[r2SCAN meta-GGA] monoclinic HfZrNiP (space group P21/m, monoclinic): Hf 5d contribution to N(EF) in states per eV per Hf atom = 0.57, Zr 4d contribution to N(EF) in states per eV per Zr atom = 0.66, Ni 3d contribution to N(EF) in states per eV per Ni atom = 0.33, P 3p contribution to N(EF) in states per eV per P atom = 0.066
[r2SCAN meta-GGA] Cr6Rh5Ir (space group Immm): Cr 3d contribution to N(EF) in states per eV per Cr atom = 0.95, Rh 4d contribution to N(EF) in states per eV per Rh atom = 0.71, Ir 5d contribution to N(EF) in states per eV per Ir atom = 0.76
[r2SCAN meta-GGA] La11Ni4Al9 (space group Cmmm): La 5d contribution to N(EF) in states per eV per La atom = 0.64, La 4f contribution to N(EF) in states per eV per La atom = 0.095, Ni 3d contribution to N(EF) in states per eV per Ni atom = 0.29, Al 3p contribution to N(EF) in states per eV per Al atom = 0.39
[r2SCAN meta-GGA] orthorhombic TiNbNi (space group Ima2, orthorhombic): Ti 3d contribution to N(EF) in states per eV per Ti atom = 1.17, Nb 4d contribution to N(EF) in states per eV per Nb atom = 1.00, Ni 3d contribution to N(EF) in states per eV per Ni atom = 0.34
[r2SCAN meta-GGA] orthorhombic Zr7Co2Pd2 (space group Imm2, orthorhombic): Zr 4d contribution to N(EF) in states per eV per Zr atom = 0.96, Co 3d contribution to N(EF) in states per eV per Co atom = 0.57, Pd 4d contribution to N(EF) in states per eV per Pd atom = 0.19
[r2SCAN meta-GGA] Ni2Cu (space group I4/mmm): Ni 3d contribution to N(EF) in states per eV per Ni atom = 0.81, Cu 3d contribution to N(EF) in states per eV per Cu atom = 0.15
[r2SCAN meta-GGA] orthorhombic Rb6Au2S (space group Pnnm, orthorhombic): Au 5d contribution to N(EF) in states per eV per Au atom = 0.001, S 3p contribution to N(EF) in states per eV per S atom = 0.040
[r2SCAN meta-GGA] orthorhombic Ta4MoFe3 (space group Pmmm, orthorhombic): Ta 5d contribution to N(EF) in states per eV per Ta atom = 0.57, Mo 4d contribution to N(EF) in states per eV per Mo atom = 0.34, Fe 3d contribution to N(EF) in states per eV per Fe atom = 0.59